## ZrN [Fm-3m], Pt_Zr center, rich limits set by the pure elements or spontaneous vacancies, ignoring other compounds
DFT (r2SCAN) results
remark: not checked against measurements
dissolution energy of Pt from bulk Pt (Zr-rich): 4.81 eV
dissolution energy of Pt from bulk Pt (N-rich): 2.59 eV

## a-HfSiO4, one H2 molecule, at one cell's lowest site, centred 2.73 Å from the nearest atom of the undisturbed glass, closest contact H to O 2.54 Å
r2SCAN on r2SCAN+rVV10 geometries results
remark: not checked against measurements; a learned potential made the glass
solution energy E_sol (gas-phase reference, negative = bound): -0.12 eV

## a-Al2O3, one H2O molecule, at one cell's lowest site, centred 2 Å from the nearest atom of the undisturbed glass, closest contact H to O 1.42 Å
rev-vdW-DF2 on r2SCAN+rVV10 geometries results
remark: not checked against measurements; a learned potential made the glass; for the intact gas, which may also react with the glass
solution energy E_sol (gas-phase reference, negative = bound): -0.65 eV

## copper interstitial in amorphous Y2O3, charge +1, Fermi level at mid-gap, mean over cells' lowest sites
PBEsol on r2SCAN geometries results
remark: not checked against measurements; a learned potential made the glass; the glass settled further in some cells
solution energy relative to bulk Cu: 0.12 eV
solution energy with a gas-phase Cu atom as reference: -3.95 eV